{"formula": "tetragonal Y5Rh4Pt", "sg": "P4/mmm", "xc": "r2SCAN meta-GGA", "incompressibility [GPa]": 118}